Computed values

Compound; Space group; System; Theory; Density of states within about 0.2 eV of the Fermi level [states/eV per atom]
mercury zinc gallium antimonide (HgZnGaSb₂); P2/m; at p = 2 GPa; PBE+D3(BJ); 0.394